Simulation summary

carbon in Fd-3m, Be at a substitutional site complexed with Mg at a substitutional site, charge 0, spin 1, about C3v symmetry, nucleus: C with 4 C at 1.54 to 1.55 Å, 2.52 Å from the atom with the most spin, mean of 3 alike by HSE => isotropic ¹³C hyperfine coupling a 2.94 MHz, axial ¹³C hyperfine coupling b (A∥ = a + 2b) -0.61 MHz, net spin on the atom (in its Voronoi cell) 0.010 electrons, net s spin on the atom (in its PAW sphere) 0.001 electrons, net p spin on the atom (in its PAW sphere) 0.008 electrons
4H-silicon carbide in P63mc, Si-site Sc complexed with a native C interstitial, 4H polytype, charge -2, spin 1/2, on the quasi-cubic site of Si, about Cs symmetry, nucleus: C with 4 Si at 1.87 to 1.90 Å, 3.04 Å from the atom with the most spin, mean of 2 alike by DD-PBE0 on HSE06 geometries => isotropic ¹³C hyperfine coupling a 20.7 MHz, axial ¹³C hyperfine coupling b (A∥ = a + 2b) 1.12 MHz, net spin on the atom (in its Voronoi cell) 0.013 electrons